Calculated properties

aluminum orthotantalate in P2/c, no. 13 by a fit to the RPA's screening (on r2SCAN's bands) -> inverse screening radius 1.47 Å⁻¹
hafnium pentatelluride in Cmcm, no. 63 by r2SCAN+rVV10 -> formation energy -0.50 eV/atom
C4TaZr3 in Pm-3m, no. 221 by r2SCAN, for its lowest face -> surface formation energy per unit area 1.64 J/m2, electron work function 3.52 eV
ZnBe4Se5 in I-4 by DD-r2SCANH with spin-orbit coupling -> calculated VBM–CBM gap 3.96 eV